Computed values

| crystal | space group | case | method | remark | result |
|---|---|---|---|---|---|
| amorphous In-Ga oxide (In:Ga = 1:1) | - | O atom (bonded to 1 In and 2 Ga; 3.34 Å from the defect) at interstitial H (charge -1; as a hydroxyl; nearest metals Ga at 2.4 Å, In at 2.5 Å, In at 2.6 Å, Ga at 3.1 Å and In at 3.2 Å) | HSE06 on r2SCAN geometries | such values missed their lab check; a learned potential made the glass; metals trap two of the electrons, and in HSE06 such forms are almost never as stable as charge +1; includes a lasting rearrangement of the glass | oxygen-17 quadrupolar coupling C_Q 6.60 MHz |
| Au | Fm-3m | suspended (111)-oriented film, 5 nm in thickness,, number of atomic layers N = 21 | DFT-r2SCAN | this method missed its lab check on elements' work functions | work function 5.16 eV |